Relaxed structures from a DFT study of a Ge vacancy near the interface of SiO2 on Si0.75Ge0.25(110) strained to Si

They can include metastable forms and reference structures, such as a clean host or a free molecule. Learned potentials proposed many of the starting structures, and made any amorphous part.

A periodic cell (Ge23H6O73Si128), relaxed in r2SCAN:
230
Lattice="10.8886 0 0 0 11.5491 0 -0.1192 0.8476 31.2664" pbc="T T T"
Si 1.496 0.289 0.641
Si 7.931 2.119 0.641
Si 1.504 4.06 0.559
Si 7.96 6.044 0.646
Si 2.857 6.001 0.681
Si 1.461 7.866 0.658
Si 2.723 9.846 0.733
Si 2.898 2.168 0.79
Si 6.682 4.094 0.844
Si 8.067 9.899 0.817
Si 6.621 0.177 0.853
Si 6.701 7.999 0.859
Si 0.003 0.247 2.527
Si 9.49 2.141 2.47
Si 0.015 4.061 2.47
Si 9.495 5.971 2.474
Ge 0.011 7.901 2.577
Si 9.532 9.873 2.64
Si 4.026 5.995 2.71
Si 3.976 9.857 2.731
Si 5.346 0.193 2.798
Si 4.044 2.128 2.804
Ge 5.401 4.069 2.817
Ge 5.386 7.948 2.813
Si 8.156 2.118 4.481
Si 1.277 4.085 4.51
Si 8.192 5.979 4.496
Si 1.226 0.208 4.574
Si 6.778 0.215 4.643
Si 2.661 5.979 4.597
Si 1.292 7.878 4.622
Ge 8.186 9.838 4.631
Ge 2.62 2.125 4.672
Si 6.86 4.057 4.66
Si 6.821 7.886 4.688
Ge 2.635 9.839 4.681
Ge 9.429 2.081 6.516
Ge 10.84 4.066 6.508
Si 4.101 5.96 6.473
Si 9.476 6.016 6.47
Si 10.839 11.721 6.548
Ge 4.094 2.114 6.619
Si 5.477 4.059 6.552
Si 5.438 7.902 6.592
Si 10.848 7.896 6.559
Si 4.069 9.817 6.622
Si 9.507 9.81 6.622
Si 5.478 11.696 6.612
Ge 2.736 5.962 8.413
Ge 8.102 5.996 8.426
Si 2.7 2.145 8.542
Si 8.065 2.08 8.51
Si 1.328 4.03 8.474
Si 6.753 4.035 8.506
Si 1.335 7.882 8.478
Ge 1.339 11.74 8.508
Si 6.729 7.947 8.571
Si 2.706 9.777 8.566
Si 8.231 9.759 8.608
Si 6.778 11.658 8.587
Si 9.459 2.081 10.402
Si 10.84 3.972 10.384
Si 4.012 6.036 10.416
Ge 9.564 5.984 10.37
Si 4.012 2.142 10.476
Ge 5.394 4.084 10.47
Si 5.371 7.939 10.518
Si 9.698 9.683 10.534
Si -0.033 11.722 10.483
Ge 5.3 11.674 10.529
Si 0.303 7.712 10.585
Si 3.829 9.707 10.652
Si 2.382 6.233 12.074
Si 8.102 2.195 12.322
Si 1.318 4.137 12.287
Si 2.682 2.196 12.39
Si 6.787 4.136 12.402
Ge 8.181 6.085 12.37
Si 6.742 7.997 12.44
Ge 8.2 9.881 12.394
Si 1.311 11.816 12.42
Si 6.775 11.812 12.408
Si 2.381 9.729 12.712
Ge 3.889 6.217 14.109
Ge 9.492 2.364 14.248
Si 5.336 4.209 14.239
Si 0.035 4.271 14.249
Si 9.744 6.308 14.172
Si 0.295 8.31 14.185
Si 4.065 2.24 14.283
Si 5.406 11.868 14.316
Si 5.378 8.076 14.368
Si 3.997 9.975 14.441
Si 9.528 9.964 14.375
Ge -0.026 11.932 14.383
Si 1.467 4.187 16.122
Si 6.742 4.285 16.145
Ge 8.192 6.209 16.077
Si 2.789 2.254 16.245
Ge 8.146 2.318 16.236
Si 2.721 6.138 16.186
Si 8.084 9.975 16.24
Si 6.761 11.905 16.236
Si 1.357 11.942 16.347
Ge 1.338 8.094 16.355
Si 6.687 8.083 16.355
Si 2.739 10.026 16.447
Si 0.191 4.26 18.034
Si 9.544 6.023 17.997
Si 9.636 2.414 18.149
Si 5.478 4.251 18.147
Si 4.029 6.089 18.136
Si 4.172 2.299 18.16
Si 10.676 8.055 18.214
Si 9.407 10.037 18.158
Si 5.488 11.895 18.217
Si -0.045 11.892 18.257
Si 5.299 8.028 18.363
Si 4.031 10.082 18.423
O 8.599 5.603 19.288
H 3.279 2.344 19.359
O 8.637 2.853 19.388
O 6.393 4.221 19.527
O 1.027 4.377 19.469
O 3.074 6.035 19.477
O 6.481 11.837 19.534
O 8.527 10.151 19.555
O 0.847 11.654 19.626
O 6.093 7.719 19.798
O 3.153 10.381 19.799
Si 7.964 4.24 19.899
Si 1.913 5.385 20.386
Si 0.29 7.978 20.495
Si 7.438 10.922 20.46
Si 1.767 10.72 20.585
O 1.022 6.601 20.974
O 1.086 9.308 20.974
H 9.852 8.003 21.143
Si 6.109 8.251 21.323
O 6.631 9.784 21.283
O 8.241 4.27 21.465
O 8.117 11.925 21.528
O 2.53 4.569 21.627
O 4.631 8.275 22.003
O 1.933 11.512 21.971
O 6.997 7.284 22.296
O 3.1 2.149 22.57
O 4.963 4.025 22.554
Si 3.365 3.739 22.709
Si 8.717 4.669 22.935
Si 7.716 0.875 23.013
O 6.638 2.071 22.984
O 9.194 6.224 23.038
Si 2.09 1.035 23.166
O 9.946 3.753 23.416
Si 8.102 7.337 23.5
O 0.722 1.758 23.643
Si 6.09 3.461 23.587
Si 4.444 8.387 23.61
O 8.416 8.93 23.677
O 9.046 1.303 23.795
O 7.366 4.433 23.82
O 7.006 11.221 23.793
O 3.201 9.327 23.986
Si 10.213 2.342 24.171
O 2.938 4.102 24.241
O 4.117 6.908 24.207
O 5.816 8.975 24.259
Si 7.221 9.77 24.426
O 2.695 11.831 24.473
H 0.367 9.276 24.867
O 0.791 10.136 24.852
O 5.335 3.294 25.022
Si 2.392 10.318 24.983
O 7.818 6.904 25.059
Si 3.888 3.826 25.537
Si 3.605 6.723 25.738
O 10.138 2.594 25.776
O 1.998 6.966 25.84
O 7.587 9.979 25.986
O 10.285 7.18 26.135
O 9.05 4.913 26.337
O 4.006 5.257 26.296
Si 8.8 6.51 26.291
H 6.64 0.742 26.545
O 3.243 2.712 26.499
O 2.878 10.063 26.516
O 4.358 7.867 26.583
Si 0.808 7.052 26.929
Si 9.461 3.472 26.953
Si 6.762 10.919 27.034
O 5.314 10.274 27.24
Si 4.064 9.287 27.301
O 8.136 2.807 27.622
O 8.128 7.058 27.651
O 1.373 1.325 27.801
Si 2.652 2.3 27.935
O 0.881 5.788 27.909
O 1.028 8.333 27.876
O 10.475 3.614 28.21
O 7.488 10.896 28.479
O 9.874 12.039 28.58
O 2.181 3.648 28.71
O 9.698 9.437 28.716
O 3.751 1.501 28.821
Si 0.797 4.478 28.828
O 7.396 4.948 28.936
O 3.838 8.874 28.858
Si 7.465 3.348 28.998
Si 7.42 6.548 29.004
Si 0.551 12.134 28.976
O 5.941 2.836 29.091
O 5.907 7.128 29.084
Si 0.375 9.192 29.061
O 1.129 10.626 29.139
Si 8.947 10.816 29.117
Si 4.803 2.055 29.917
Si 4.749 7.967 29.854
O 8.317 2.89 30.314
O 8.306 6.979 30.306
O 0.677 1.33 30.411
O 0.552 4.852 30.383
O 0.496 8.502 30.516
O 3.765 6.948 30.645
O 8.878 10.88 30.728
O 5.508 0.885 30.783
O 3.991 3.028 30.924
O 5.499 8.965 30.881
H 3.568 10.711 30.876
H 5.588 4.992 30.993

A periodic cell (Ge23H6O73Si128), relaxed in r2SCAN:
230
Lattice="10.8886 0 0 0 11.5491 0 -0.1192 0.8476 31.2664" pbc="T T T"
Si 1.514 4.048 0.549
Si 1.501 0.271 0.632
Si 7.936 2.106 0.623
Si 7.964 6.028 0.638
Si 2.867 5.989 0.684
Si 1.471 7.853 0.664
Si 2.734 9.831 0.721
Si 6.63 0.16 0.84
Si 2.907 2.149 0.78
Si 6.681 4.078 0.822
Si 8.073 9.879 0.817
Si 6.707 7.982 0.869
Si 9.5 2.131 2.445
Si 0.014 4.056 2.449
Si 0.003 0.23 2.513
Si 9.497 5.967 2.47
Ge 0.021 7.888 2.585
Si 9.535 9.853 2.64
Si 4.03 5.985 2.723
Si 3.987 9.844 2.716
Si 5.362 0.176 2.788
Si 4.047 2.109 2.799
Ge 5.403 4.057 2.795
Ge 5.396 7.932 2.831
Si 8.172 2.111 4.452
Si 1.272 4.089 4.483
Si 8.208 5.978 4.504
Si 1.209 0.185 4.566
Si 6.805 0.201 4.628
Si 6.878 4.05 4.623
Si 2.661 5.966 4.613
Si 1.301 7.869 4.636
Ge 8.206 9.798 4.643
Ge 2.595 2.117 4.651
Si 6.815 7.865 4.722
Ge 2.641 9.832 4.661
Ge 9.456 2.101 6.48
Si 5.487 4.064 6.495
Ge 10.859 4.084 6.488
Si 4.074 5.939 6.519
Si 9.488 6.029 6.492
Si 10.796 11.68 6.537
Si 5.462 0.184 6.559
Ge 4.076 2.136 6.581
Si 0.051 7.852 6.631
Si 5.406 7.875 6.625
Si 4.082 9.824 6.587
Si 9.492 9.738 6.666
Si 1.361 4.041 8.446
Ge 8.083 6.019 8.443
Si 2.669 2.113 8.5
Si 8.122 2.14 8.469
Si 6.745 4.051 8.452
Si 2.745 9.788 8.532
Ge 1.319 11.718 8.465
Si 6.805 11.748 8.486
Si 1.487 7.816 8.571
Si 8.047 9.745 8.573
Ge 2.969 5.793 8.655
Si 6.545 7.84 8.698
Ge 5.171 4.265 10.232
Si 4.007 2.187 10.406
Si 9.509 2.223 10.377
Si 0.045 4.116 10.385
Ge 9.549 6.062 10.389
Si 0.061 7.997 10.437
Si 9.516 9.871 10.411
Ge 5.426 11.794 10.428
Si 10.832 11.815 10.427
Si 4.015 9.857 10.514
Si 5.09 7.775 10.756
Si 3.027 6.377 12.139
Si 8.065 2.302 12.229
Si 6.636 4.222 12.248
Si 1.555 4.353 12.203
Si 1.327 0.374 12.342
Si 2.702 2.29 12.343
Si 6.79 0.342 12.376
Ge 8.107 6.099 12.353
Si 1.39 8.075 12.386
Ge 8.15 9.927 12.366
Si 2.688 10.024 12.435
Si 6.703 8.033 12.467
Ge 9.541 2.384 14.133
Si 0.128 4.297 14.159
Si 4.071 2.248 14.26
Si 5.42 4.164 14.26
Si 9.546 6.132 14.259
Ge 4.113 6.175 14.275
Si 0.009 8.037 14.314
Si 9.509 9.928 14.335
Ge -0.018 11.888 14.303
Si 5.44 11.903 14.303
Si 4.049 10.002 14.389
Si 5.458 8.116 14.452
Si 1.47 4.178 16.095
Si 2.789 2.243 16.216
Ge 8.258 2.313 16.196
Si 6.756 4.177 16.195
Si 2.734 6.114 16.213
Ge 8.111 6.125 16.17
Si 8.124 9.988 16.239
Si 6.818 11.924 16.208
Ge 1.315 8.046 16.34
Si 1.339 11.939 16.296
Si 6.741 8.101 16.413
Si 2.705 10.01 16.356
Si 0.213 4.261 18.027
Si 9.54 6.001 18.035
Si 9.689 2.4 18.142
Si 4.139 2.249 18.162
Si 5.462 4.183 18.17
Si 4.054 6.06 18.151
Si 10.681 8.036 18.23
Si 9.437 10.038 18.16
Si -0.014 11.884 18.248
Si 5.497 11.874 18.166
Si 4.027 10.058 18.345
Si 5.308 8.014 18.355
H 3.228 2.238 19.346
O 8.64 2.82 19.346
O 1.084 4.389 19.44
O 8.632 5.57 19.351
O 6.403 4.184 19.534
O 3.137 6.035 19.52
O 8.534 10.15 19.542
O 6.453 11.789 19.51
O 0.892 11.656 19.608
O 3.181 10.375 19.739
O 6.082 7.715 19.8
Si 7.975 4.192 19.906
Si 1.948 5.383 20.392
Si 7.431 10.907 20.445
Si 0.318 7.974 20.504
Si 1.813 10.714 20.556
O 1.138 9.301 20.949
O 1.048 6.593 20.975
H 9.897 8.018 21.183
Si 6.107 8.239 21.325
O 6.648 9.765 21.285
O 8.251 4.173 21.474
O 8.093 11.929 21.505
O 2.535 4.548 21.635
O 1.988 11.498 21.948
O 4.631 8.27 22.008
O 6.99 7.261 22.292
O 3.12 2.136 22.581
O 4.973 4.018 22.565
Si 3.376 3.727 22.718
Si 8.728 4.629 22.929
Si 7.714 0.86 23.002
O 6.621 2.04 23.002
O 9.188 6.19 23.003
Si 2.11 1.012 23.156
O 9.973 3.741 23.424
Si 8.107 7.304 23.485
O 0.73 1.723 23.623
Si 6.095 3.441 23.597
Si 4.453 8.37 23.617
O 8.428 8.896 23.667
O 9.052 1.296 23.766
O 7.382 4.399 23.824
O 7.032 11.192 23.785
O 3.21 9.306 24
Si 10.228 2.318 24.16
O 2.943 4.092 24.248
O 4.13 6.889 24.213
O 5.83 8.954 24.26
Si 7.24 9.742 24.42
O 2.702 11.809 24.469
H 0.37 9.26 24.892
O 0.796 10.118 24.85
O 5.341 3.287 25.034
O 7.835 6.87 25.046
Si 2.397 10.3 24.989
Si 3.891 3.813 25.545
Si 3.611 6.708 25.742
O 10.147 2.561 25.768
O 2.005 6.957 25.836
O 7.607 9.95 25.98
O 10.294 7.168 26.133
O 9.076 4.892 26.332
O 4.005 5.243 26.307
Si 8.813 6.488 26.284
H 6.676 0.718 26.539
O 3.245 2.692 26.497
O 2.877 10.047 26.523
O 4.363 7.852 26.588
Si 9.473 3.447 26.944
Si 0.816 7.029 26.927
Si 6.779 10.892 27.025
O 5.321 10.264 27.213
Si 4.072 9.276 27.3
O 8.141 2.793 27.607
O 8.133 7.037 27.64
O 1.377 1.296 27.795
Si 2.655 2.272 27.931
O 0.889 5.751 27.886
O 1.038 8.297 27.892
O 10.483 3.582 28.206
O 7.493 10.856 28.476
O 9.876 12.009 28.574
O 2.187 3.617 28.711
O 9.705 9.406 28.716
O 3.756 1.473 28.814
Si 0.805 4.451 28.82
O 7.393 4.934 28.922
O 3.857 8.874 28.86
Si 7.466 3.333 28.98
Si 7.426 6.534 28.997
Si 0.554 12.107 28.971
O 5.944 2.817 29.073
O 5.918 7.125 29.087
Si 0.38 9.165 29.067
O 1.132 10.6 29.138
Si 8.951 10.785 29.115
Si 4.811 2.033 29.904
Si 4.759 7.96 29.858
O 8.319 2.876 30.295
O 8.315 6.96 30.299
O 0.68 1.309 30.403
O 0.564 4.84 30.372
O 0.497 8.485 30.527
O 3.772 6.939 30.645
O 8.884 10.853 30.725
O 5.522 0.864 30.767
O 4 3.004 30.914
O 5.498 8.953 30.897
H 3.568 10.699 30.856
H 5.598 4.98 30.963

A periodic cell (Ge23H6O73Si128, charge +1, net moment 1 μB), relaxed in r2SCAN:
230
Lattice="10.8886 0 0 0 11.5491 0 -0.1192 0.8476 31.2664" pbc="T T T"
Si 1.524 4.122 0.538
Si 1.51 0.35 0.613
Si 7.952 2.188 0.631
Si 7.988 6.107 0.63
Si 2.878 6.063 0.674
Si 1.482 7.927 0.653
Si 2.743 9.91 0.69
Si 2.916 2.231 0.77
Si 6.706 4.164 0.838
Si 6.729 8.064 0.84
Si 8.091 9.964 0.805
Si 6.651 0.244 0.853
Si 0.03 0.339 2.508
Si 9.519 2.236 2.453
Si 0.044 4.152 2.456
Si 9.52 6.058 2.47
Ge 0.04 7.983 2.581
Si 9.566 9.958 2.619
Si 4.043 6.078 2.711
Si 4.006 9.938 2.679
Si 5.366 0.28 2.783
Si 4.066 2.215 2.787
Ge 5.423 4.157 2.813
Ge 5.41 8.025 2.792
Si 1.261 0.315 4.548
Si 8.181 2.232 4.458
Si 1.306 4.191 4.495
Si 8.224 6.08 4.5
Si 6.812 0.328 4.611
Si 2.687 6.08 4.606
Si 1.324 7.981 4.625
Ge 2.666 9.94 4.622
Ge 8.206 9.937 4.598
Ge 2.65 2.238 4.657
Si 6.88 4.168 4.66
Si 6.846 7.98 4.666
Si 10.859 0.286 6.51
Ge 9.464 2.21 6.485
Ge -0.008 4.182 6.497
Si 4.105 6.083 6.504
Si 9.521 6.129 6.482
Si 4.122 9.944 6.528
Si 5.501 0.293 6.559
Ge 4.122 2.255 6.607
Si 5.516 4.204 6.573
Si -0.01 8.018 6.568
Si 5.465 8.006 6.569
Si 9.528 9.927 6.584
Si 2.77 9.921 8.442
Ge 1.354 0.307 8.464
Si 6.808 0.283 8.512
Si 8.117 2.228 8.482
Si 2.714 2.255 8.524
Si 1.343 4.143 8.482
Si 6.813 4.189 8.529
Ge 2.723 6.085 8.459
Ge 8.218 6.145 8.491
Si 6.772 8.039 8.535
Si 1.375 8.059 8.495
Si 8.19 9.911 8.521
Si 10.836 0.346 10.42
Si 9.469 2.264 10.399
Si 0.003 4.146 10.417
Si 4.049 6.125 10.436
Si 3.983 9.847 10.441
Si 4.005 2.208 10.466
Ge 5.413 4.126 10.484
Ge 9.708 6.225 10.502
Si 5.432 8.006 10.476
Si 9.568 9.94 10.453
Ge 5.383 11.798 10.45
Si 0.305 8.213 10.6
Si 2.419 9.652 12.215
Si 8.108 2.192 12.323
Si 2.752 5.955 12.345
Si 1.29 11.755 12.336
Si 2.678 2.137 12.391
Si 1.316 4.109 12.361
Si 6.789 4.13 12.419
Ge 8.163 6.086 12.392
Si 6.737 8.003 12.433
Ge 8.166 9.902 12.389
Si 6.746 11.829 12.4
Si 4.032 2.141 14.3
Ge 9.494 2.212 14.251
Si 5.405 4.042 14.316
Si -0.006 4.142 14.311
Ge 4.051 6.065 14.319
Si 9.522 6.061 14.33
Si 3.845 9.795 14.265
Si 5.307 11.726 14.261
Ge -0.008 11.766 14.347
Si -0.037 7.958 14.435
Si 5.385 8.021 14.367
Si 9.477 9.847 14.38
Ge 8.129 2.152 16.24
Si 1.434 4.074 16.169
Ge 8.035 6.038 16.205
Si 6.675 11.769 16.203
Si 2.756 2.142 16.264
Si 6.688 4.08 16.273
Si 2.7 6.01 16.271
Si 8.045 9.878 16.256
Si 1.328 11.826 16.334
Ge 1.281 7.947 16.425
Si 6.64 8.004 16.377
Si 2.675 9.889 16.351
Si 0.144 4.173 18.076
Si 9.475 5.926 18.066
Si 4.085 2.149 18.218
Si 9.608 2.299 18.164
Si 4.001 5.968 18.215
Si 9.375 9.947 18.174
Si 5.428 11.769 18.199
Si 5.404 4.085 18.26
Si 10.625 7.952 18.289
Si 10.817 11.789 18.256
Si 5.253 7.926 18.374
Si 3.971 9.956 18.364
H 3.151 2.121 19.384
O 8.583 2.732 19.378
O 8.558 5.483 19.365
O 0.982 4.315 19.504
O 3.026 5.979 19.536
O 6.439 11.72 19.495
O 6.35 4.084 19.614
O 8.513 10.087 19.573
O 0.801 11.567 19.633
O 3.075 10.267 19.721
O 6.077 7.671 19.794
Si 7.932 4.105 19.953
Si 1.862 5.319 20.439
Si 7.407 10.86 20.462
Si 0.243 7.915 20.574
Si 1.742 10.642 20.582
O 0.965 6.527 21.03
O 1.064 9.241 21.015
H 9.815 7.969 21.232
Si 6.089 8.191 21.327
O 6.612 9.723 21.293
O 8.263 4.104 21.505
O 8.062 11.903 21.502
O 2.495 4.501 21.662
O 1.965 11.47 21.938
O 4.608 8.214 21.994
O 6.977 7.219 22.289
O 3.108 2.103 22.587
O 4.952 3.997 22.576
Si 3.359 3.693 22.741
Si 7.696 0.846 23.003
O 6.603 2.027 23.003
Si 8.727 4.603 22.954
O 9.178 6.166 22.999
Si 2.091 0.981 23.155
O 9.979 3.731 23.454
Si 8.097 7.282 23.481
O 0.714 1.694 23.626
Si 6.083 3.427 23.605
Si 4.435 8.341 23.605
O 8.408 8.877 23.646
O 9.037 1.289 23.758
O 7.372 4.384 23.834
O 7.017 11.175 23.781
O 3.189 9.277 23.976
Si 10.219 2.297 24.174
O 4.124 6.867 24.22
O 5.812 8.936 24.233
O 2.932 4.064 24.268
Si 7.223 9.721 24.407
O 2.686 11.775 24.46
O 0.777 10.085 24.834
H 0.35 9.227 24.874
O 5.339 3.282 25.045
O 7.836 6.861 25.046
Si 2.377 10.267 24.973
Si 3.893 3.812 25.561
O 10.133 2.54 25.782
Si 3.62 6.711 25.756
O 2.018 6.983 25.858
O 7.587 9.928 25.968
O 10.305 7.185 26.117
O 9.099 4.902 26.329
O 4.002 5.243 26.319
Si 8.828 6.496 26.278
H 6.69 0.725 26.48
O 3.261 2.695 26.524
O 2.862 10.022 26.505
O 4.389 7.857 26.587
Si 9.48 3.454 26.948
Si 0.816 7.056 26.933
Si 6.773 10.907 26.991
O 5.306 10.301 27.189
Si 4.078 9.287 27.281
O 8.14 2.824 27.619
O 8.159 7.059 27.634
O 1.386 1.323 27.801
O 0.882 5.776 27.89
O 1.018 8.322 27.905
Si 2.66 2.299 27.955
O 10.491 3.595 28.211
O 7.484 10.895 28.446
O 9.873 12.052 28.55
O 2.187 3.647 28.729
O 9.689 9.447 28.72
Si 0.802 4.478 28.824
O 3.864 8.903 28.847
O 3.753 1.509 28.857
O 7.402 4.979 28.939
Si 7.472 3.379 28.987
Si 7.449 6.578 28.994
Si 0.545 12.146 28.967
O 5.949 2.867 29.079
O 5.944 7.177 29.087
Si 0.363 9.203 29.07
O 1.117 10.637 29.148
Si 8.939 10.836 29.091
Si 4.784 8.017 29.847
Si 4.82 2.091 29.919
O 8.327 2.934 30.308
O 8.34 7.013 30.295
O 0.664 1.36 30.398
O 0.558 4.886 30.375
O 0.482 8.537 30.54
O 3.808 7.005 30.661
O 8.873 10.936 30.701
O 5.536 0.933 30.793
H 3.571 10.773 30.82
O 4.025 3.082 30.925
O 5.528 9.032 30.865
H 5.602 5.061 30.998

A periodic cell (Ge23H6O73Si128, charge +1, net moment 1 μB), relaxed in r2SCAN:
230
Lattice="10.8886 0 0 0 11.5491 0 -0.1192 0.8476 31.2664" pbc="T T T"
Si 1.49 0.33 0.632
Si 7.929 2.167 0.643
Si 1.51 4.099 0.554
Si 7.957 6.088 0.639
Si 2.858 6.044 0.718
Si 1.465 7.907 0.66
Si 2.723 9.89 0.718
Si 6.624 0.222 0.849
Si 2.901 2.206 0.783
Si 6.677 4.141 0.845
Si 8.068 9.941 0.813
Si 6.7 8.045 0.852
Si -0.004 0.307 2.52
Si 9.49 2.21 2.472
Si 0.018 4.126 2.468
Si 9.49 6.029 2.475
Ge 0.011 7.953 2.578
Si 9.533 9.926 2.634
Si 3.982 9.913 2.71
Si 5.35 0.25 2.791
Si 4.047 2.184 2.8
Ge 5.4 4.128 2.826
Si 4.017 6.05 2.772
Ge 5.384 7.997 2.811
Si 8.158 2.201 4.485
Si 1.283 4.163 4.509
Si 8.197 6.046 4.507
Si 1.223 0.274 4.56
Si 6.789 0.29 4.627
Si 1.293 7.943 4.623
Ge 8.18 9.897 4.62
Ge 2.611 2.196 4.658
Si 6.849 4.137 4.678
Si 2.662 6.047 4.686
Si 6.813 7.943 4.689
Ge 2.635 9.904 4.652
Si 10.833 0.243 6.533
Ge 9.456 2.184 6.506
Ge -0.016 4.157 6.515
Si 9.492 6.089 6.481
Si 5.463 0.249 6.568
Ge 4.079 2.204 6.601
Si 5.458 4.147 6.579
Si 4.069 6.044 6.63
Si -0.023 7.972 6.567
Si 5.425 7.967 6.6
Si 4.078 9.899 6.573
Si 9.502 9.876 6.605
Ge 8.117 6.06 8.44
Ge 1.355 0.266 8.471
Si 6.798 0.257 8.5
Si 2.708 2.218 8.539
Si 8.101 2.195 8.491
Si 1.342 4.107 8.506
Si 6.739 4.126 8.523
Si 1.349 7.992 8.496
Si 2.745 9.871 8.514
Si 8.145 9.867 8.534
Si 6.718 7.982 8.562
Ge 2.721 6.044 8.69
Si 9.489 2.174 10.391
Si -0.014 4.073 10.41
Ge 9.545 6.051 10.406
Si 0.056 7.977 10.448
Si 9.542 9.896 10.438
Si -0.016 11.81 10.434
Ge 5.423 11.815 10.448
Si 4.018 2.198 10.472
Ge 5.385 4.141 10.522
Si 4.048 9.873 10.476
Si 5.408 7.97 10.551
Si 4.003 6.101 10.819
Si 8.161 2.173 12.318
Si 1.317 4.076 12.329
Si 2.692 2.178 12.394
Si 6.818 4.082 12.406
Ge 8.146 6.057 12.388
Si 1.347 8.032 12.406
Si 6.788 8.023 12.442
Si 2.738 9.885 12.427
Ge 8.197 9.915 12.39
Si 1.331 11.799 12.365
Si 6.787 11.841 12.4
Ge 4.03 6.117 13.911
Ge 9.54 2.227 14.242
Si 5.396 4.107 14.249
Si 4.067 2.184 14.292
Si 0.041 4.166 14.289
Si 9.543 6.066 14.303
Si 0.018 7.959 14.336
Si 5.422 8.028 14.345
Si 5.434 11.837 14.315
Si 4.054 9.936 14.391
Si 9.515 9.876 14.362
Ge 0.038 11.786 14.364
Si 2.765 6.049 16.023
Si 1.49 4.115 16.134
Ge 8.181 2.216 16.234
Si 6.713 4.134 16.202
Ge 8.088 6.066 16.189
Si 8.081 9.888 16.235
Si 6.773 11.83 16.232
Si 2.8 2.176 16.256
Ge 1.34 7.971 16.336
Si 1.373 11.86 16.343
Si 6.67 8.003 16.367
Si 2.728 9.931 16.368
Si 0.195 4.198 18.044
Si 4.03 6.001 18.047
Si 9.535 5.953 18.042
Si 9.648 2.345 18.147
Si 4.145 2.19 18.201
Si 5.45 4.132 18.186
Si 10.7 7.974 18.225
Si 9.418 9.956 18.152
Si -0.045 11.82 18.248
Si 5.482 11.799 18.203
Si 5.272 7.948 18.357
Si 4.007 9.992 18.379
O 2.985 5.964 19.317
H 3.224 2.182 19.377
O 8.633 2.794 19.365
O 8.64 5.539 19.366
O 6.4 4.174 19.536
O 0.987 4.294 19.502
O 8.549 10.081 19.549
O 6.481 11.734 19.508
O 0.829 11.59 19.623
O 3.121 10.312 19.74
O 6.059 7.641 19.789
Si 7.97 4.169 19.927
Si 1.918 5.325 20.35
Si 0.308 7.918 20.513
Si 7.449 10.847 20.454
Si 1.766 10.666 20.578
O 1.063 6.548 20.97
O 1.091 9.257 20.984
H 9.869 7.929 21.153
Si 6.099 8.179 21.317
O 6.645 9.703 21.265
O 8.236 4.153 21.491
O 8.111 11.872 21.508
O 2.621 4.541 21.559
O 1.96 11.478 21.946
O 4.622 8.226 21.992
O 6.985 7.211 22.286
O 3.106 2.121 22.536
O 5.002 3.976 22.546
Si 3.402 3.705 22.681
Si 8.729 4.603 22.946
Si 7.731 0.824 23.004
O 6.645 2.011 22.996
O 9.187 6.164 23.014
Si 2.109 1.002 23.148
O 9.977 3.712 23.421
Si 8.098 7.276 23.486
O 0.74 1.712 23.643
Si 6.108 3.405 23.598
Si 4.441 8.35 23.602
O 8.417 8.869 23.652
O 9.069 1.259 23.769
O 7.39 4.366 23.847
O 7.03 11.162 23.777
O 3.204 9.298 23.973
Si 10.231 2.296 24.173
O 2.954 4.079 24.204
O 4.109 6.877 24.206
O 5.821 8.928 24.241
Si 7.231 9.713 24.414
O 2.729 11.802 24.448
O 0.803 10.134 24.834
H 0.366 9.281 24.876
O 5.332 3.257 25.023
O 7.821 6.857 25.048
Si 2.406 10.297 24.97
Si 3.883 3.804 25.517
Si 3.599 6.701 25.739
O 10.13 2.558 25.777
O 1.995 6.961 25.843
O 7.594 9.924 25.975
O 10.282 7.187 26.13
O 9.08 4.904 26.343
O 3.992 5.23 26.284
Si 8.807 6.497 26.288
O 3.222 2.698 26.478
O 2.886 10.04 26.504
H 6.654 12.248 26.496
O 4.359 7.837 26.588
Si 0.802 7.057 26.929
Si 9.472 3.457 26.953
Si 6.771 10.884 27.009
O 5.323 10.245 27.231
Si 4.068 9.264 27.295
O 8.14 2.815 27.63
O 8.126 7.059 27.64
O 1.377 1.326 27.801
Si 2.651 2.306 27.926
O 0.866 5.793 27.909
O 1.025 8.337 27.878
O 10.488 3.599 28.212
O 7.493 10.889 28.456
O 9.873 12.046 28.572
O 2.188 3.657 28.701
O 9.699 9.441 28.727
O 3.757 1.52 28.817
Si 0.801 4.481 28.823
O 7.405 4.969 28.949
O 3.833 8.868 28.857
Si 7.471 3.37 28.999
Si 7.427 6.569 29.003
Si 0.549 12.143 28.974
O 5.945 2.866 29.094
O 5.913 7.147 29.105
Si 0.377 9.2 29.062
O 1.126 10.636 29.15
Si 8.945 10.823 29.107
Si 4.804 2.083 29.91
Si 4.759 7.995 29.867
O 8.32 2.922 30.323
O 8.314 7.011 30.305
O 0.67 1.353 30.406
O 0.564 4.87 30.381
O 0.505 8.515 30.523
O 3.797 6.994 30.711
O 8.867 10.907 30.718
O 5.512 0.919 30.785
O 3.991 3.056 30.919
O 5.51 9.021 30.869
H 3.559 10.757 30.854
H 5.574 5.031 31.005
